First-principles data

HfWTi2O8 (Cmm2); SevenNet-0 (machine-learned potential) (remark: without LO-TO splitting); top optical phonon: 707 cm⁻¹
β-CuPd, ε$_{biax}$ = +1% in the (001) plane; MEAM (force field) (remark: without LO-TO splitting); top optical phonon: 177 cm⁻¹